zircon-type hafnium silicate, Al on the Si site paired with Al on the Si site, charge -1, spin 1/2, about Cs symmetry, nucleus: O with 1 Al at 1.81 Å and 2 Hf at 2.19 to 2.33 Å, with the most spin | PBEsol on HSE06 geometries (remark: this charge is never the stable one) | Fermi contact hyperfine coupling a_iso of ¹⁷O: -16.8 MHz | ¹⁷O anisotropic HFCC A_aniso (A∥ = A_iso + 2A_aniso): -67.0 MHz | ¹⁷O quadrupolar coupling constant CQ: -6.46 MHz | spin-up minus spin-down electron count in the atom's Voronoi cell: 0.458 electrons
baddeleyite-type hafnium oxide, Hg on the Hf site, charge -1, spin 1/2, about C1 symmetry, nucleus: Hf with 7 O at 2.05 to 2.26 Å, 2.08 Å from the atom with the most spin | DD-PBE0 on HSE06 geometries (remark: the isotropic part lacks core polarization) | A_iso(¹⁷⁷Hf): -15.0 MHz | ¹⁷⁷Hf dipolar HFC A_dip (A∥ = A_iso + 2A_dip): 1.25 MHz
V_O + N near the interface of amorphous Al₂O₃ on single-layer MoS₂, 1.5 Å from interface 1 on the amorphous Al₂O₃ side | HISS (remark: one site in one model; includes a wider rearrangement of the stack; its depth differs with its charge; the same calculation in HSE06 missed its lab check) | ε(+1/0) − E_VBM (monolayer MoS₂): 1.01 eV
SiO2 on Si0.75Ge0.25(001) strained to Si, Si atom (bonded to 3 O at 1.63 to 1.66 Å and 1 Si at 2.56 Å; 1.4 Å from the defect's centre; 3.2 Å into the amorphous SiO2 from the interface) at an O vacancy (charge 0; 2.2 Å into the amorphous SiO2 from the interface) in a stack | HSE06 ΔSCF (remark: atoms' shifts narrowly missed their lab check; one small model of the interface; the alloy is an ordered stand-in; the frozen core made Si's shifts 12% too large in test molecules; includes this model's interface dipole) | Si 2p binding energy shift referenced to the average in the interior of defect-free Si₀.₇₅Ge₀.₂₅: 3.72 eV
aqueous cleavage of the Si-O bond of Si(OH)2-O in the ring Si(OH)2O(SiH2O)3 (a cluster model of SiO2) by F⁻ with NH4⁺, 3 additional explicit water molecules, 1 M preassociated etchant, associative pathway | PBE0-D3(BJ)/SMD//B3LYP-D4 (remark: this method missed its lab check; the change with temperature is unreliable) | lg(k/s⁻¹) per bond from Eyring theory at 80 °C and c(preassociated etchant) = 1 mol/L: 2.1
reaction Mo(CH2CHCH2)Cp(CO)2* → Mo(CH2CHCH2)Cp(CO)* + CO* on Mo(321) precovered with 1.8 CH2CHCH2 per nm², A = 1.67 nm² | harmonic transition-state theory on r2SCAN+rVV10//rev-vdW-DF2 (remark: the same calculation in rev-vdW-DF2 missed its lab check on clean surfaces' barriers; the layer rearranges into a higher form than its reference, and a lower one may exist; an adsorbate's ring lies on the surface, and has nearly left its metal; the search may have missed a lower arrangement of the layer; may be too fast, as any rise to the separated fragments isn't counted) | log10 of the forward rate constant in s⁻¹ at 200 °C: 8.7 | log10 of the forward rate constant in s⁻¹ at 300 °C: 9.5 | log10 of the forward rate constant in s⁻¹ at 400 °C: 10.1
ruthenium monosilicide (RuSi) (#221), under uniaxial tension along [210], all other stress components relaxed | r2SCAN | minimum eigenvalue of the acoustic tensor at 5% tensile strain: 64.7 GPa
H diffusion along the (10-13)[1-210] symmetric tilt grain boundary in hcp Ru | r2SCAN (remark: this method missed its lab check) | activation energy for diffusion along [12̄10] (including any defect formation energy): 0.36 eV | activation energy for diffusion along [303̄2̄] (including any defect formation energy): 0.91 eV | activation energy difference relative to bulk diffusion, along the easiest direction: -0.16 eV | difference between grain-boundary and bulk activation energies plus segregation energy (lowest-barrier direction): -0.40 eV
HfS₂(P-3m1):Nb_Hf 2.08%, 3.1×10²⁰ cm⁻³, bulk layered crystal, periodic array of neutral dopants, at the undoped r2SCAN+rVV10 lattice, site symmetry 2/m, no spin-orbit coupling | TASK on r2SCAN+rVV10 geometries (remark: not checked against measurements; another form is close in energy, and other methods may prefer it) | VBM shift upon doping, with host-core alignment: -0.002 eV | fraction of spectral weight preserved at the valence band edge: 100 % | Nb contribution to the valence band maximum: 0.0 % | minority-minus-majority spin splitting of the valence band maximum (VBM): 0.000 eV | CBM shift upon doping, with host-core alignment: 0.002 eV | conduction-band-edge spectral weight after doping: 67 %
O vacancy with added F near the interface of SiO2 on the polar faces of 4H-SiC (model 3), depth 0.8 Å in a-SiO₂ from interface 1, on Si-face 4H-SiC (0001) | HISS (remark: one site in one model; the carrier is trapped on other atoms nearby; the passivant doesn't stay bonded at the defect; not checked against measurements) | binding energy of F relative to a free F atom (positive if bound), charge state -1 before and after binding: 5.77 eV
reaction Ti(N(CH3)2)2Cl2* + SiH3* → Ti(N(CH3)2)2Cl* + SiH3Cl* on Si/Ti-terminated Ti5Si3(0001) | r2SCAN+rVV10//rev-vdW-DF2 (remark: the same calculation in rev-vdW-DF2 missed its lab check; run without spin, with rev-vdW-DF2's change with spin added; the program warned about an electronic state; the barrier may be too low, as DFT didn't follow the whole path; the barrier may be far too high, as the path may not begin at the reactant's lowest pose) | barrier height from the separately adsorbed reactants: 1.05 eV
6-atom Nb cluster adsorbed on Si(111) whose top Si atoms each carry one CH₃, most stable structure located, not reacted with the substrate | HSE06+D3(BJ)//r2SCAN+rVV10 (remark: the same calculation in r2SCAN+rVV10 missed its lab check; may include a change of the surface itself; rests on an intact structure that is metastable against reacting with the surface) | energy released per atom on forming the adsorbed cluster from free gas-phase atoms (positive if exothermic): 3.75 eV | fragmentation energy, N → 4 + 2 atoms, both fragments adsorbed: 5.80 eV
hydrogen interstitial (H_i) in amorphous In-Si oxide with In:Si = 14:1, simulation cell of 152 atoms, sample ID 4 | r2SCAN (remark: a learned potential made the glass; the activation energy is too high, to judge by measurements on In-Ga-Zn oxides) | long-range migration enthalpy Em from the ground-state site, q = +1: 1.14 eV
4-atom rhenium nucleus on the surface of monolayer MoS₂, not reacted with the substrate | rev-vdW-DF2 (remark: the same calculation in r2SCAN+rVV10 missed its lab check; rests on an intact structure that is metastable against reacting with the surface; the program warned about an electronic state) | energy of the non-flat (heaped or upright) geometry referenced to the flat-lying geometry: -1.49 eV
α-alumina (#167), Ca on the Al site paired with interstitial Cu, charge +2, spin 1, about C1 symmetry, nucleus: Cu with 6 O at 1.87 to 1.92 Å and 1 Al at 2.27 Å, part of the defect and with the most spin | DD-PBE0 on HSE06 geometries (remark: not checked against measurements) | CQ(⁶³Cu): 14.3 MHz
freestanding (0001)-oriented film of wurtzite GaN (P63mc, 10 cation layers thick), 3 H⁺ on the negative surface balanced by as many OH⁻ on the positive surface, adsorbed in a 35 Å² (2×2) cell | r2SCAN+rVV10 (remark: not checked against measurements; sensitive to the arrangement of H; the k-mesh can miss a band edge) | bulk-referenced electron affinity (positive polarization face): 3.04 eV